| Crystal | Space group | System | Theory | Remark | Result | lab value |
|---|---|---|---|---|---|---|
| hexagonal InAlTe3 | P63/mmc, no. 194 | - | SevenNet-0 (machine-learned potential) | without LO-TO splitting | maximum zone-center phonon frequency (no LO-TO splitting) 288 cm⁻¹ | - |
| cubic Co3LaB | Pm-3m, no. 221 | - | MACE-MPA-0 (machine-learned potential) | without LO-TO splitting | maximum zone-center phonon frequency (no LO-TO splitting) 550 cm⁻¹ | - |
| BN | P-6m2 | - | GFN1-xTB (tight binding) | - | arithmetic mean of the Voigt and Reuss shear moduli 78.63 GPa; Hill-averaged Young's modulus 195.1 GPa; second-order elastic constant C11 837.4 GPa; second-order elastic constant C12 238.8 GPa; second-order elastic constant C13 0.90 GPa; second-order elastic constant C33 9.90 GPa | BN (cubic, F-43m): shear modulus 409 GPa; BN (hexagonal, P63/mmc): Young's modulus 84 GPa (ceramic) |
| WC-type MoP | - | external pressure of 4.5 GPa | WC | - | DOS within ~0.2 eV of E_F 0.371 states/eV per atom; mean carrier speed at the Fermi energy 6.455 10⁵ m/s; unscreened plasma energy averaged over polarisation directions 5.644 eV; Drude ħω_p (ab-plane component) 5.334 eV; free-carrier plasma energy in the c direction 6.218 eV; orientationally averaged ρλ figure of merit 10.94 10⁻¹⁶ Ω m² | - |
| monoclinic ordered Ga0.5Al0.5N | Cm, no. 8 | Cm ordering, 56% unlike pairs | SevenNet-l3i5 (machine-learned potential) | - | mean atomic volume 11 A^3/atom | - |
| trigonal SrCd2As2 | P-3m1, no. 164 | - | HSE06@PBE | - | calculated bandgap energy 0.9 eV | - |
| cubic CsSnBr3 | Pm-3m | - | GW (G0W0 from PBE) | - | calculated bandgap energy 1.4 eV | - |
| tetragonal BaS2 | I4/mmm, no. 139 | - | PBEsol+D3(BJ) | - | calculated smallest direct gap 1.107 eV | - |
| Er3Cr3Ge2As | P21/m | - | GGA-PBE | - | unit-cell parameter a 6.998 Å; b lattice parameter 4.097 Å; lattice parameter c 12.05 Å; interaxial angle β in the conventional cell 91.10 degrees | - |
| tetragonal Mn6ZnGe | P4/mmm, no. 123 | - | GGA-PBE | not the ground state | ρ 8.037 g/cm³; mean nearest-neighbor separation 2.491 Å; unit-cell parameter a 4.991 Å; lattice parameter c 3.878 Å; mean distance between the zinc site and the 12 closest atoms 2.583 Å | - |
| trigonal ordered AlTe0.25Se0.5S0.25 | P3m1, no. 156 | - | PET-MAD-S 1.6+D3(BJ) (machine-learned potential) | without LO-TO splitting | maximum zone-center phonon frequency (no LO-TO splitting) 450 cm⁻¹ | - |
| orthorhombic ordered SnHf0.5Ti0.5O3 | Amm2, no. 38 | -1.2% strain applied along the [001] axis | LAK | - | calculated bandgap energy 2.3 eV | - |
| tetragonal SrAl2ZrO6 | P4/mmm, no. 123 | - | r²SCAN | - | ρ 5.456 g/cm³; mean nearest-neighbor separation 1.979 Å; unit-cell parameter a 3.683 Å; lattice parameter c 7.376 Å; mean distance between the strontium site and the 12 closest atoms 2.718 Å | - |
| Pb2CoZnO4 | P4/mmm | - | GGA-PBEsol | - | mean atomic volume 15 A^3/atom | - |
| InGaN2 | P-4m2 | -2% uniaxial strain along [100] | PBE+D3(BJ) | - | ΔE vs. the undeformed cell 3.494 meV per atom; uniaxial stress σ (positive in tension) -4.125 GPa | - |
| orthorhombic ordered Al0.5Ga0.5As | Ima2, no. 46 | - | PBE+D3(BJ) | - | calculated bandgap energy 0.8 eV | - |
| monoclinic ordered Zr0.5Ti0.5O2 | P21/m, no. 11 | (100) in-plane biaxial strain of +0.75% | GGA-PBE | - | ΔE vs. the undeformed cell 1.112 meV per atom; average of the two in-plane principal stresses (tension taken as positive) 2.228 GPa | - |
| MgGeN2 | R-3m | +1% biaxial strain in the (0001) plane | GGA-PBEsol | - | mean atomic volume 10 A^3/atom | - |
| trigonal Sn2GeSeTe2 | P-3m1, no. 164 | (0001) in-plane biaxial strain of -0.8% | PET-OMAD-S (machine-learned potential) | - | ΔE vs. the undeformed cell 0.557 meV per atom; average of the two in-plane principal stresses (tension taken as positive) -0.412 GPa | - |
| NbCoB | P-62m | - | PET-OMat-S (machine-learned potential) | - | mean atomic volume 11 A^3/atom | - |
| Ba2YNbO6 | Fm-3m | +1.8% shear strain between [110] and [001] | GGA-PBE | - | ΔE vs. the undeformed cell 1.028 meV per atom; shear stress component 1.217 GPa | - |
| cubic ordered InSb0.75As0.25 | P-43m, no. 215 | - | GGA-PBE | - | heat of formation -0.1 eV atom⁻¹ | - |
| tetragonal Pb4SnSe5 | I4/mmm, no. 139 | (001) in-plane biaxial strain of -1.2% | GGA-PBEsol | - | unit-cell parameter a 4.240 Å; lattice parameter c 30.46 Å; ρ 8.140 g/cm³; mean nearest-neighbor separation 2.995 Å; smallest first-neighbour distance of tin 2.987 Å; d_max from Sn to its first coordination shell 2.998 Å | - |
| orthorhombic Eu3La3Ga2O10 | Fmm2, no. 42 | - | HSE | - | maximum local spin moment 6.654 μ_B | - |